| Compound | Theory | Zr-C internuclear distance to the outgoing ligand in the undissociated reactant [angstrom] | Total WMBO to the leaving ligand | Relaxed bond stiffness (inverse compliance) of the bond being cleaved [N/m] | q_Bader(leaving ligand) in the reactant [e] | Bond snapping energy (electronic, unrelaxed fragments) [kJ/mol] |
|---|---|---|---|---|---|---|
| gas-phase reaction Zr(CF3)(OMe)3 → Zr(OMe)3 + CF3 | PBE0-D3(BJ) | 2.334 | 0.67 | 155 | -0.67 | 348 |
| the gas-phase reaction Zr(CF3)Cl3 → ZrCl3 + CF3 | PBE0-D3(BJ) | 2.289 | 0.73 | 175 | -0.57 | 295 |
| gas-phase reaction Zr(CH2SiMe3)Cl3 → ZrCl3 + CH2SiMe3 | PBE0-D3(BJ) | 2.150 | 0.95 | 209 | -0.44 | 365 |